When Ag2GaAlO4 (space group Pc) is calculated with r²SCAN, the hole effective mass (harmonic mean over directions) is 3.402 mₑ.
We ran r²SCAN on monoclinic HgP4 (space group P2_1/c, No. 14) and found that its m_e* is 0.34 mₑ.